Simulation summary

amorphous Si3N4 with surface densities of 4.3 NH2 and 4.3 NH per nm², CF3C2H4SH adsorbed, 1.16 nm² supercell | transition-state theory on rev-vdW-DF2//r2SCAN+rVV10 (remark: not checked against measurements; one patch of a glass that a learned potential made; the slab has a lower form) | Arrhenius activation energy of molecular desorption at 250 °C: 0.62 eV | log10(k_des/s⁻¹) for molecular desorption at 150 °C: 10.1 | log10(k_des/s⁻¹) for molecular desorption at 250 °C: 11.6 | log10(k_des/s⁻¹) for molecular desorption at 350 °C: 12.5
diamond cubic Si (space group Fd-3m), interstitial N next to interstitial O, charge -1, Cs symmetry, local vibrational mode: the 3rd highest of 5, mainly a stretch of Si-N | r2SCAN | mode frequency (harmonic): 789 cm-1 | harmonic wavenumber for a supercell of 64 lattice sites with single-k-point sampling: 789 cm-1 | harmonic wavenumber after ¹⁴N → ¹⁵N isotopic substitution at the defect N atom: 769 cm-1 | harmonic frequency with one ²⁸Si atom 1.75 Å from the defect's N replaced by ³⁰Si: 784 cm-1